DFT results

non-crystalline InGaZnO<sub>4</sub> formed by cooling at 270 kelvin per picosecond, O atom (bonded to 1 Ga and 3 Zn; 2.78 Å from the defect) at interstitial H (charge -1; as H on metal; nearest metals Zn at 1.6 Å, Zn at 1.8 Å, In at 2.7 Å, Zn at 3.2 Å and Zn at 3.6 Å)
functional: LAK on r2SCAN geometries
remark: such values missed their lab check; a learned potential made the glass; the structure isn't a minimum in HSE06; usually not the lowest form at this charge
¹⁷O quadrupole coupling constant (C_Q): -1.44 MHz

initially bare Si0.5Ge0.5(100), with buckled dimers (p(2×2)), after adsorbing 1.6 Br per nm², 1.23 nm² cell
functional: r2SCAN+rVV10
remark: one random arrangement of the alloy
average Bader charge, before surface modification, on surface Si atoms that receive 1 added Br: -0.06 e
mean QTAIM (Bader) atomic charge of surface Si in the modified surface, 1 added Br attached: 0.62 e
average length of intact back bonds to Ge and Si before modification, for surface Si that bonds to 1 added Br: 2.379 Å
average length of intact back bonds to Ge and Si after modification, for surface Si bonded to 1 added Br: 2.413 Å

AlN (space group P63mc), Ca on Al's site at the I2 stacking fault on (0001), charge -1
functional: PBEsol on r2SCAN geometries
remark: not checked against measurements
dopant segregation energy at the site closest to the fault plane, taken from the side of the polar fault with the lower dopant energy, negative values meaning segregation is favored: 0.336 eV
dopant segregation energy at the most favorable site near the fault, taken from the side of the polar fault with the lower dopant energy, negative values meaning segregation is favored: 0.203 eV

gas-phase DEA reaction RuH<sub>2</sub>(CO)<sub>2</sub> + e⁻ → RuH(CO)<sub>2</sub>⁻ + H
functional: r2SCAN-D4//ωB97X-D3(BJ)
remark: not checked against measurements
thermodynamic threshold (T = 0 K): 1.11 eV

MgO (space group Fm-3m), in shear on (110) along [1-10], other stresses relaxed
functional: r²SCAN
remark: past the first instability in r2SCAN
minimum Mg–O distance at maximum stress among atoms that are neighbors in the unstrained crystal: 1.96 Å
longest Mg-O distance at maximum stress among pairs that are neighbours in the undeformed lattice: 2.54 Å

clean α-Al<sub>2</sub>O<sub>3</sub>(0001) slab, Cl atom (bonded to Mo, and to Al of the surface; one of 2 alike) of intact adsorbed MoOCl4, coverage 0.73 per nm²
functional: r2SCAN+rVV10
remark: partly dissociated, with a bond stretched by over 18%; a bond of the surface opens
d(Cl–Mo): 2.85 Å
adsorbate–surface Cl–Al bond length: 2.19 Å
Δz above the uppermost heavy atom of the adsorbate-free surface: 2.9 Å

Heusler LuCu<sub>2</sub>In (space group Fm-3m, cubic)
functional: r²SCAN
remark: not checked against measurements
combined area of the spin-up and spin-down Fermi surfaces: 22.3 Å⁻²
Fermi velocity averaged over the Fermi surface: 7.91 ×10⁵ m/s
electronic density of states at the Fermi energy, N(E<sub>F</sub>): 0.337 states/(eV atom)

P63mc phase of ZnO incorporating 2.6×10²¹ H atoms per cm³ in place of 6.25% of its O atoms, periodic array of neutral dopants, at the undoped r2SCAN lattice, site symmetry 3m, no spin-orbit coupling
functional: r²SCAN
remark: not checked against measurements; another form is close in energy, and other methods may prefer it
Fermi energy above the conduction band edge for jellium doping of the pure host to the same electron density: 1.785 eV

SiH<sub>3</sub> on Si(100)-(2×1) where every dimer carries one OH on one atom and one H on the other, the OH always on the same side of the row, coverage 0.85 per nm², intact
functional: r2SCAN+rVV10
remark: at best metastable, as a reacted form is lower in r2SCAN+rVV10; a bond of the surface opens
substrate deformation energy E<sub>def</sub>,sub: 2.18 eV
distortion energy of the adsorbate, E<sub>dist</sub>,ads: 0.03 eV
adsorbate-surface interaction energy relative to the deformed fragments: -3.05 eV
E<sub>ads</sub>,nl (nonlocal dispersion part of the adsorption energy): -0.18 eV
ΔE<sub>ZPE</sub> on adsorption: 0.10 eV
largest harmonic wavenumber of the adsorbed species: 2190 cm-1

α-quartz SiO2(0001) with 9.7 geminal silanols per nm², etch step (*O)SiF3 + HF(g) → *OH + SiF4(g) (HF breaking the last Si-O back bond, with a neighbouring group of the surface as the proton's relay; once the site has reacted with 1 HF), 1.44 nm² cell
functional: ωB97M-V//r2SCAN+rVV10 with a CCSD(T) cluster correction
remark: r2SCAN+rVV10 missed its lab check on barriers; a higher saddle may lie on the way
activation energy from the adsorbed state: 1.15 eV
transition-state energy relative to the separated reactants: 0.67 eV
backward barrier from the adsorbed product state: 1.29 eV

bare Ru(0001) surface, C atom (in C5H5; bonded to H and 2 C, and to Ru of the surface; one of 4 alike) of the adsorbed product of the step RuCp2 → Ru(C5H5)* + C5H5*, coverage 0.99 per nm²
functional: r2SCAN on r2SCAN+rVV10 geometries
remark: the product may have lower forms
ground-state QTAIM charge of C: -0.11 e
Bader charge on C in the core-hole state, including the charge of the hole: -1.19 e
adsorbate Bader electron gain in the core-hole state (overstates charge transfer): 0.85
initial-state ΔBE(C 1s) range across like atoms (max − min): 0.25 eV

gas-phase reaction [ZnHCl]2 → 2 ZnHCl
functional: CCSD(T)//PBE0-D3(BJ)
remark: not checked against measurements
Δ<sub>diss</sub>H(298 K): 81.2 kJ mol⁻¹